First-principles data

PET-OMat-S (machine-learned potential) predicts that rhombohedral Ga4AlNP4 (R3m, #160) has a lowest optical phonon at the zone centre (negative if imaginary) of 56.88 cm⁻¹.
PET-MAD-S 1.6 (machine-learned potential) gives monoclinic Ga4P2AsSb (Cm, #8) a lowest optical phonon at the zone centre (negative if imaginary) of 60.50 cm⁻¹.